Density: theory against experiment

### calcite-type ScBO3
| source | value | notes |
|---|---|---|
| HSE | 3.44 g/cm³ | calculated |
| r²SCAN0 | 3.49 g/cm³ | calculated |
| r²SCAN | 3.44 g/cm³ | calculated |
| GGA-PBEsol | 3.455 g/cm³ | calculated |
| GGA-PBE | 3.36 g/cm³ | calculated |
| experiment | 3.45 g/cm³ | calcite type |
| experiment | 3.47 g/cm³ | calcite, X-ray |

### CsZr2(PO4)3 (R-3c)
| source | value | notes |
|---|---|---|
| r²SCAN | 3.7 g/cm³ | calculated |
| r²SCAN+rVV10 | 3.74 g/cm³ | calculated |
| experiment | 3.72 g/cm³ | single crystal, directly measured density |
| experiment | 3.75 g/cm³ | single crystal, X-ray density, X-ray diffraction |

### orthorhombic CaBr2
| source | value | notes |
|---|---|---|
| r²SCAN | 3.345 g/cm³ | calculated |
| GGA-PBE | 3.24 g/cm³ | calculated |
| GGA-PBEsol | 3.462 g/cm³ | calculated |
| PBE+D3(BJ) | 3.455 g/cm³ | calculated |
| HSE | 3.28 g/cm³ | calculated |
| experiment | 3.35 g/cm³ | 298 K |

### trigonal Se (P3221)
| source | value | notes |
|---|---|---|
| GGA-PBEsol | 5.455 g/cm³ | calculated |
| r²SCAN+D3(BJ) | 4.855 g/cm³ | calculated |
| PBE+D3(BJ) | 5.373 g/cm³ | calculated |
| GGA-PBE | 4.425 g/cm³ | calculated |
| experiment | 4.79 g/cm³ | hexagonal (metallic) |
| experiment | 4.8 g/cm³ | hexagonal-rhombohedral, gray |
| experiment | 4.81 g/cm³ | gray (metallic), hexagonal, 293 K |

### LiCrS2 (P-3m1)
| source | value | notes |
|---|---|---|
| LDA | 3.473 g/cm³ | calculated |
| r²SCAN+rVV10 | 3.3 g/cm³ | calculated |
| r²SCAN | 3.24 g/cm³ | calculated |
| GGA-PBEsol | 3.44 g/cm³ | calculated |
| GGA-PBE | 3.27 g/cm³ | calculated |
| experiment | 3.26 g/cm³ | ordered NiAs type, X-ray density, X-ray diffraction |

### Ba2SmNbO6 (Fm-3m)
| source | value | notes |
|---|---|---|
| r²SCAN | 6.49 g/cm³ | calculated |
| r²SCANh | 6.53 g/cm³ | calculated |
| experiment | 6.666 g/cm³ | - |

### Si2ON2 (Cmc21)
| source | value | notes |
|---|---|---|
| GGA-PBE | 2.731 g/cm³ | calculated |
| HSE | 2.8 g/cm³ | calculated |
| GGA-PBEsol | 2.773 g/cm³ | calculated |
| r²SCAN | 2.8 g/cm³ | calculated |
| LDA | 2.813 g/cm³ | calculated |
| experiment | 2.84 g/cm³ | sinoite |

### GdFeO3-type SrRuO3
| source | value | notes |
|---|---|---|
| GGA-PBE | 6.33 g/cm³ | calculated |
| r²SCAN | 6.48 g/cm³ | calculated |
| GGA-PBEsol | 6.627 g/cm³ | calculated |
| experiment | 6518 kg/m³, or 6.518 g/cm³ | orthorhombic perovskite |
| experiment | 6.484 g/cm³ | orthorhombic |

### Na3Mn(CO3)(PO4) (P21/m)
| source | value | notes |
|---|---|---|
| r²SCAN+U | 3 g/cm³ | calculated |
| r²SCAN+U+rVV10 | 3.05 g/cm³ | calculated |
| GGA-PBEsol | 2.974 g/cm³ | calculated |
| experiment | 2.9 g/cm³ | sidorenkite |

### eveite Mn2(AsO4)(OH)
| source | value | notes |
|---|---|---|
| r²SCAN+U | 3.74 g/cm³ | calculated |
| experiment | 3.73 g/cm³ | eveite, X-ray density |
| experiment | 3.76 g/cm³ | eveite, specific gravity of mineral |
| experiment | 3.67 g/cm³ | eveite |

### orthorhombic CdSnO3
| source | value | notes |
|---|---|---|
| HSEsol | 7.88 g/cm³ | calculated |
| r²SCAN | 7.65 g/cm³ | calculated |
| GGA-PBEsol | 7.676 g/cm³ | calculated |
| HSE | 7.68 g/cm³ | calculated |
| GGA-PBE | 7.31 g/cm³ | calculated |
| experiment | 7.615 g/cm³ | perovskite type, X-ray cell volume |

### beta-CeS2
| source | value | notes |
|---|---|---|
| r²SCAN | 5.02 g/cm³ | calculated |
| experiment | 4.9 g/cm³ | orthorhombic |